Calculated properties

formula, symmetry, method, result
CaAlSi₂, P3̄m1, r²SCAN, interband ε2 (3 eV) 18; interband ε2 (5 eV) 9.1
BaInSn, P3m1, r²SCAN, interband ε2 (0.5 eV) 1.5; interband ε2 (0.75 eV) 6.9; interband ε2 (1 eV) 7.1; interband ε2 (1.25 eV) 9.4; interband ε2 (1.5 eV) 20; interband ε2 (2 eV) 15
Pd₄Cu₃Au₂, C2/m, r²SCAN, interband ε2 (0.5 eV) 45; interband ε2 (0.75 eV) 41; interband ε2 (1 eV) 46; interband ε2 (1.25 eV) 32; interband ε2 (1.5 eV) 24; interband ε2 (2 eV) 17
HfPdSi, P6̄2m, r²SCAN, interband ε2 (3 eV) 17; interband ε2 (5 eV) 10
CrTeS, P3m1, r2SCAN+rVV10, interband ε2 (0.5 eV) 6.8; interband ε2 (0.75 eV) 18; interband ε2 (1 eV) 15; interband ε2 (1.25 eV) 9.7; interband ε2 (1.5 eV) 13; interband ε2 (2 eV) 10
Ba₂InGa₄Ge₃, P4̄m2, r²SCAN, interband ε2 (3 eV) 18; interband ε2 (5 eV) 5.9
Sr₂Au₄GeSb₃, P4̄m2, r2SCAN+rVV10, interband ε2 (3 eV) 12; interband ε2 (5 eV) 6.8
Mg₄Pd₄Pt₅, I4/m, r²SCAN, interband ε2 (3 eV) 10; interband ε2 (5 eV) 5.4